Computed values

Calculations on lithium thiogallate (Pna2<sub>1</sub>, #33) with derived from AMSET without the carriers' screening of phonons (r2SCAN's bands fitted to HSE06's, with spin-orbit coupling), and from the phonons' Boltzmann equation (r2SCAN) yield a peak n-type ZT at 600 K with the lattice thermal conductivity scaled from 300 K of 0.0269.

Calculations on MgSb<sub>2</sub> (I4<sub>1</sub>22, #98) with derived from AMSET without the carriers' screening of phonons (r2SCAN's bands fitted to HSE06's, with spin-orbit coupling), and from the phonons' Boltzmann equation (r2SCAN) yield a peak n-type ZT at 600 K with the lattice thermal conductivity scaled from 300 K of 1.017.